DFT results

DFT (r2SCAN) run on LuAP (lutetium orthoaluminate) finished: self-trapping energy for holes = 0.45 eV, self-trapped hole level depth = 1.37 eV